DFT results

BEEF-vdW gives rhombohedral GaB$_3$N$_3$As (space group R3m) (on the lattice of AlB3N3As) a theoretical bandgap of 0.00 eV.
HSE06 hybrid DFT gives orthorhombic BaSrCa$_2$O$_4$ (space group Cmmm) a theoretical bandgap of 4.12 eV.
r2SCAN+rVV10 predicts that IrPdGeSi (space group Pmn21) has a theoretical bandgap of 0.00 eV.
r2SCAN+D3(BJ) predicts that orthorhombic ordered Zr$_3$Se$_{0.5}$S$_{1.5}$ (space group Amm2) has a theoretical bandgap of 0.00 eV.
M06 predicts that hexagonal Mg$_2$ZnO$_3$ (space group P$\bar{6}$m2) (+1% biaxial strain in the (0001) plane) has a theoretical bandgap of 4.33 eV.
r2SCAN meta-GGA gives trigonal ZnAgCl$_3$ (space group P$\bar{3}$1m) a theoretical bandgap of 3.03 eV.
HISS gives tetragonal ScTiCu$_4$GeAl (space group P4/mmm) a theoretical bandgap of 0.00 eV.
DFT (PBEsol) gives hexagonal Ca$_2$Cu$_2$NAs (space group P$\bar{6}$m2) a theoretical bandgap of 0.00 eV.
rVV10 gives triclinic GaSeH (space group P1) a theoretical bandgap of 1.42 eV.
HSEsol gives ZrMg2Ga (space group I4/mmm) a theoretical bandgap of 0.00 eV.
HSE06 hybrid DFT predicts that chalcopyrite MgGeAs$_2$ (at 3 GPa) has a theoretical bandgap of 1.79 eV.
SCAN+rVV10 predicts that kesterite Ag$_2$ZnSiS$_4$ (-0.8% uniaxial strain along [110]) has a theoretical bandgap of 1.97 eV. In the lab, unstrained Ag2ZnSiS4 (Pc) shows an optical gap of 3.28 eV.